DFT results

[r2SCAN+rVV10] Si₂H₆ adsorbate on an unpassivated Si₀.₅Ge₀.₅(100) substrate, p(2×2) buckled-dimer reconstruction, not dissociated, surface concentration 0.82E14 cm-2 (remark: one random arrangement of the alloy; at best metastable, as a reacted form is lower in r2SCAN+rVV10): shortest H-Si bond length between adsorbate and surface = 1.79 angstrom, maximum change in Si–H bond length upon adsorption = 0.074 angstrom, largest-magnitude change in Si-Si bond length on adsorption (signed) = 0.006 angstrom
[rev-vdW-DF2] atomic H adsorbed on bare NiSi(010), in the setting Pnma, whose b is the shortest axis, coverage 0.89 per nm² (remark: may include a relaxation of the slab itself; the thin slab distorts; the surface is metastable, as it has a lower form): shortest H-Si bond length between adsorbate and surface = 1.51 angstrom